DFT results

TPSS gives Zn3Pb5Se4Te4 in Cm a calculated min. direct gap of 1.180 eV.
PET-MAD-S 1.6 (machine-learned potential) predicts that Al9In3N2 in P-3m1 has an enthalpy of formation of 0.03 eV/atom.
LDA (VWN) predicts that RuMoN2 in R-3m has a calculated bandgap of 0.00 eV.
HSE06 gives Mg3SnSi2O8 in #12 (+1% biaxial strain parallel to (100)) a calculated bandgap of 3.26 eV.
HSE06 gives Cr3FeS4 in #121 (same cell size and shape as Cu3FeS4) a density of states within about 0.2 eV of the Fermi energy of 0.364 states/eV per atom, a spin polarisation near the Fermi level of 99.92 % and a maximum spin magnetic moment on a single atom of 3.369 μB.
MACE-MPA-0 (machine-learned potential) predicts that Ba6Sr5CaMg4 in #12 has an atomic volume of 48.0 Å³/atom.
r2SCAN+D3(BJ) predicts that TiWS2Se2 in #164 (+1% biaxial strain parallel to (0001)) has an a of 3.341 Å, a c of 25.02 Å, a mass density of 6.231 g/cc, a mean distance to the closest neighbouring atom of 2.465 Å, a minimum first-shell coordination distance d_min of Ti of 2.409 Å and a longest Ti–neighbour distance in the first coordination sphere of 2.556 Å.
PET-OMAD-S (machine-learned potential) gives Hf4ZnGaN2 in P-6m2 an enthalpy of formation of -1.14 eV/atom.